Calculated properties

Task: estimate the DFT-r2SCAN result for La2SiO4 (P21/c).
Answer: heat of formation -3.13 eV/atom

Q: What does r2SCAN+U give for W₂FeMn₄NaO₁₂ (P1, #1)?
A: The calculated band gap Eg is 1.66 eV.

Q: What does DFT-r2SCAN give for Mn₂YSi₂C (P4/mmm, #123)?
A: The shear modulus is 95 GPa and the E is 228 GPa.

Task: estimate the diffusion Monte Carlo on cohesion (with LDA's fixed nodes) result for ScKO₂ (I4̄2d, #122).
Answer: E_coh (DMC) 5.48 eV/atom

Q: What does r2SCAN+rVV10 give for Sn₂O (P4₂/mcm, #132)?
A: The density is 6.89 g/cm³, the energy above the convex hull of competing phases is 207 meV/atom, the cohesive energy (E_coh) is 4.03 eV/atom and the total DOS at the Fermi energy is 0.24 per eV per atom.

Q: What does rev-vdW-DF2 give for Pb₂Sb₂Te₃ (R3̄m, #166)?
A: The heat of formation is -0.10 eV/atom.

Q: What does HSEsol give for Cs2SbBr6 (Fm-3m)?
A: The heat of formation is -1.24 eV/atom.
Experiment gives Cs2SbBr6 (I41/amd) a formation enthalpy of -268.3 kcal/mol, or -1.293 eV/atom (298 K).

Q: What does DFT-r2SCAN give for ZrGaAuO₄ (P1̄, #2)?
A: The volume is 14.7 Å3/atom.

Q: What does r2SCAN+rVV10 give for BiSiTe₃ (R3̄, #148)?
A: The volume is 33.6 Å3/atom.

Q: What does DFT-r2SCAN give for Sr2C (P4/mmm)?
A: The site magnetic moment (max.) is 0.05 μ_B, the net magnetization is 0.06 T and the absolute spin polarisation at the Fermi level is 10 %.

Q: What does r2SCAN+rVV10 give for BiAsS₃ (Pnma, #62)?
A: The volume is 23.6 Å3/atom.

Task: estimate the DFT-r2SCAN result for a (011) slab of Hf₂Si (Fddd, #70).
Answer: workfunction 3.38 eV